DFT results

Compound; Symmetry; Case; Theory; Remark; Computed band gap [eV]
Cu2CrSe4; I-42m; -; HSE06 hybrid DFT; -; 0.87
MnFeB2; Amm2; (010) surface, 8.7 Å film; MS-PBEl; -; 0.00
Y3Se2 (10-11) surface; R-3c, no. 167; 8.5 Å thick; HSE06 hybrid DFT; -; 0.00
LaMn3Ge2 (10-10) surface; P6_3/mmc, no. 194; 10.5 Å thick; DFT (PBEsol); doubtful; 0.00
CrFe2Al; F-43m; -; optPBE-vdW; doubtful; 0.00
La4Sc; I4/mmm, no. 139; -; DFT-LDA; -; 0.00
ScZnIn; P63mc; -; HISS; -; 0.00
La4AuBr5; C2/m; (010) surface, 4.1 Å film; HSE06 hybrid DFT; doubtful: the gap is so narrow that the bands may be crossed or inverted; 0.07
Ni4ZnO5; -; thin film exposing the (001) face, ~7 Å thick ({110} of the parent cubic lattice), outermost Ni replaced by Co; DFT (PBEsol); -; 0.00
Sn2Ge3STe4; Cm, no. 8; -; optB86b-vdW; doubtful: the cells may differ in a second way, such as a distortion that only some of them made, so their differences needn't come from the stated change; 0.42
BaSrIn4P4; P2/m, no. 10; -; GW (G₀W₀@HSE06); -; 0.82
Pb2Sn4S3Se3; P-3m1, no. 164; -; r²SCAN+rVV10; -; 0.00
Co2Pt2NiAl; -; thin film exposing the (010) face, approximately 7 Å thick, indexed in the unit cell of the ordered structure; HSE06 hybrid DFT; -; 0.00
AgCu2BiSe4; Fmm2, no. 42; -; HSE06 hybrid DFT; -; 0.00
AgGa2Al3 (010) surface; C2/m, no. 12; 13.0 Å thick; DFT-LDA; -; 0.00
V2OH4; C2/m, no. 12; -; HSE06 hybrid DFT; -; 0.00